Ca$_{2}$Ge$_{3}$O$_{8}$ (space group R-3m, #166) | HSE06 | volume 11.7 Å³ per atom
YTa3Ir2B4 (space group Pmmm) | PBE | volume 12.9 Å³ per atom
Zr$_{3}$Ru$_{3}$As$_{2}$P (space group P-62m, #189) | r2SCAN | volume 16.0 Å³ per atom
Ce$_{2}$Os$_{6}$B (space group Fm-3m, #225) | r2SCAN | volume 15.6 Å³ per atom